DFT results

compound & system & method & remark & result \\
\hline
gas-phase ion-pair formation e⁻ + SnMeF2 → SnF2⁻ + CH3⁺ + e⁻ & - & PBE0-D3(BJ)//ωB97X-D3(BJ) & not checked against measurements & E$_{th}$ (thermochemical, 0 K) 9.68 eV \\
gas-phase protolysis NiCp2 + HI → NiCpI + CpH & - & transition-state theory with Eckart tunneling on ωB97M-V//ωB97X-D3(BJ) & this method missed its lab check on rates & log10(k$_{∞}$/cm³ molecule⁻¹ s⁻¹) at 100 °C -23.2; log10(k$_{∞}$/cm³ molecule⁻¹ s⁻¹) at 200 °C -21.0; log10(k$_{∞}$/cm³ molecule⁻¹ s⁻¹) at 300 °C -19.5; log10(k$_{∞}$/cm³ molecule⁻¹ s⁻¹) at 400 °C -18.4 \\
amorphous Si$_{3}$N$_{4}$ film surface with NH$_{2}$ and NH site densities of 4.3 and 4.3 nm⁻², respectively & reaction RuO4 → RuO4* (in which the surface's Si-N bond parts) at a full inhibitor layer of butylamine (bound by BuNH2 → C4H11N*; 1.7 per nm²), less one molecule per cell,, lateral cell area: 1.16 nm² & rev-vdW-DF2//r2SCAN+rVV10 & not checked against measurements; its edge-sharing tetrahedra may be unusually reactive; one patch of a glass that a learned potential made; other bonds change too; the slab has a lower form & energy of the adsorbed products relative to the separated reactants -0.23 eV \\
an isolated pair of neutral C and Mn atoms & lowest electronic state found, relative to the separate atoms & scalar-relativistic CCSD(T) & not checked against measurements & interatomic potential at 1.4 Å -1.531 eV \\